First-principles data

1. HfSb [P213]: DFT-r2SCAN work of adhesion to sapphire(0001) by r2SCAN 1.19 J/m²
2. D022 NbAl3 [I4/mmm]: DFT-r2SCAN work of adhesion to sapphire(0001) by r2SCAN 0.89 J/m², energy of the interface with sapphire(0001) by r2SCAN 2.82 J/m², wetting ratio with sapphire(0001) by r2SCAN 0.24
3. D022 InPd3: DFT-r2SCAN work of adhesion to sapphire(0001) by r2SCAN 0.83 J/m²
4. Na [Im-3m]: DFT-r2SCAN work of adhesion to sapphire(0001) by r2SCAN 1.03 J/m², energy of the interface with sapphire(0001) by r2SCAN 1.09 J/m², wetting ratio with sapphire(0001) by r2SCAN 2.20
5. ordered Hf0.5Ti0.5Ru [P4/mmm]: DFT-r2SCAN work of adhesion to sapphire(0001) by r2SCAN 2.40 J/m²
6. Cu2SiTe3 [Imm2]: DFT-r2SCAN work of adhesion to sapphire(0001) by r2SCAN 0.17 J/m², energy of the interface with sapphire(0001) by r2SCAN 2.01 J/m², wetting ratio with sapphire(0001) by r2SCAN 0.29
7. HfTaB2 [Amm2], partner: sapphire(0001), face: (1 1 0): DFT-r2SCAN work of adhesion to sapphire(0001) by r2SCAN 2.29 J/m²